DFT results

| Compound | Space group | System | Method | Remark | ΔE_sub [eV] |
|---|---|---|---|---|---|
| A15 Ta3Sn | - | substitutional nickel on the tantalum site, 1 out of 24 | optPBE-vdW | - | 0.08 |
| SrIr2B2 | No. 70 | substitutional carbon on the boron site, 1 out of 12 | DFT-r2SCAN | - | 1.64 |
| ordered Cu3In0.5Ga0.5 | No. 187 | substitutional palladium on the copper site (site 1 of 2), 1 out of 36 | DFT-PBEsol | - | -0.80 |
| Y5As3 | No. 162 | substitutional lead on the arsenic site, 1 out of 18 | vdW-DF3-opt1 | doubtful: it includes the strain energy of another functional's geometry | 1.84 |
| stannite CZGSe | - | substitutional rhenium on the copper site, 1 out of 8 | DFT (LDA) | doubtful: it includes the strain energy of another functional's geometry | 3.37 |
| A15 V3Pd | No. 223 | substitutional tungsten on the palladium site, 1 out of 8 | WC | doubtful: it includes the strain energy of another functional's geometry | 0.17 |
| LaYSiO5 | No. 7 | substitutional antimony on the silicon site (site 1 of 2), 1 out of 4 | DFT-r2SCAN | - | 7.04 |
| HgZn2S3 | No. 160 | substitutional copper on the zinc site (site 1 of 2), 1 out of 8 | DFT-r2SCAN | - | 1.75 |